First-principles data

LDA gives a (100) thin film of PdPb$_{2}$ (about 14 Å thick, with Ge for the outermost Pb) (remark: doubtful) a DOS near E$_{F}$ (about ±0.2 eV) of 0.631 states/eV per atom.

PBEsol predicts that the Nb$_{4}$GaGe(101) surface (P4/mcc) (8.0 Å film) has a DOS near E$_{F}$ (about ±0.2 eV) of 0.866 states/eV per atom.

vdW-DF gives the La$_{5}$Cu$_{4}$Zn(101) surface (P4/mmm) (3.5 Å film) a DOS near E$_{F}$ (about ±0.2 eV) of 1.473 states/eV per atom.

LDA predicts that the Ca$_{2}$AuGa(010) surface (Amm2) (6.1 Å film) has a DOS near E$_{F}$ (about ±0.2 eV) of 0.801 states/eV per atom.

r2SCAN gives the V$_{4}$GaGe(110) surface (P4/mmm) (8.9 Å film) a DOS near E$_{F}$ (about ±0.2 eV) of 0.578 states/eV per atom, a degree of spin polarisation around E$_{F}$ of -2.94 % and a largest local spin magnetic moment μ$_{spin}$ of 1.506 μ_B.

HSE06 predicts that the Sc$_{8}$Te(10-10) surface (P-62m) (21.7 Å film) has a DOS near E$_{F}$ (about ±0.2 eV) of 0.749 states/eV per atom.

r²SCAN-L gives the (0001) surface of SnNi2Se3 (P-3m1) (5.1 Å film) a DOS near E$_{F}$ (about ±0.2 eV) of 0.656 states/eV per atom.

r2SCAN predicts that the ScFe$_{4}$As$_{2}$(100) surface (P4$_{2}$/mnm) (3.5 Å film) has a DOS near E$_{F}$ (about ±0.2 eV) of 0.821 states/eV per atom, a degree of spin polarisation around E$_{F}$ of -42.69 % and a largest local spin magnetic moment μ$_{spin}$ of 2.960 μ_B.

HSE06 predicts that Y$_{2}$Ni$_{2}$Cu$_{3}$ (C2/m) has a DOS near E$_{F}$ (about ±0.2 eV) of 0.416 states/eV per atom.

PBEsol predicts that the CsCl-type NpTe(110) surface (13.1 Å film) has a DOS near E$_{F}$ (about ±0.2 eV) of 3.414 states/eV per atom, a degree of spin polarisation around E$_{F}$ of 92.13 % and a largest local spin magnetic moment μ$_{spin}$ of 4.170 μ_B.

optB88-vdW predicts that the TaVB$_{4}$(11-20) surface (P6/mmm) (9.1 Å film) has a DOS near E$_{F}$ (about ±0.2 eV) of 0.384 states/eV per atom.

r2SCAN predicts that a (100) thin film of TiSiSb (about 9 Å thick (on the ordered crystal's own axes), with Zr for the outermost Ti) has a DOS near E$_{F}$ (about ±0.2 eV) of 0.613 states/eV per atom.

HISS gives the Ba$_{2}$NiCu(11-20) surface (R3m) (4.3 Å film) a DOS near E$_{F}$ (about ±0.2 eV) of 0.780 states/eV per atom.

HSE06 gives the ScAgSn(10-10) surface (P6$_{3}$mc) (11.8 Å film) a DOS near E$_{F}$ (about ±0.2 eV) of 0.283 states/eV per atom.

PBEsol gives the CaLaNiCu(110) surface (Amm2) (8.5 Å film) a DOS near E$_{F}$ (about ±0.2 eV) of 0.754 states/eV per atom.

HSE06 gives Ni3Ga2Al (P-3m1) a DOS near E$_{F}$ (about ±0.2 eV) of 0.301 states/eV per atom.